Computed values

Formula  Functional  Remark  Adatom hop rate per path along the easy diffusion direction at 25 °C [s⁻¹]  Adatom hop rate per path along the easy diffusion direction at 100 °C [s⁻¹]  Adatom hop rate per path along the easy diffusion direction at 250 °C [s⁻¹]  Adatom hop rate per path along the easy diffusion direction at 400 °C [s⁻¹]
single Ru adatom on Ta(110) with Ge in a quarter of its top layer  transition-state theory on r2SCAN+rVV10  not checked against measurements; probably depends on the cell's size; the clean slab's structure differs between functionals; the added element's arrangement is assumed  1.5e-08  0.00018  8.6  3300